DFT results

The chromium-aluminum pair (Cr_{i}–Al_{Si}) in elemental silicon (charge 0, spin 5/2, about C3v symmetry, nucleus: Cr with 9 Si at 2.50 to 2.77 Å and 1 Al at 2.51 Å, part of the defect and with the most spin) was studied in DD-PBE0 on HSE06 geometries, where its spin density integrated over the atom's Voronoi cell equals 3.686 electrons.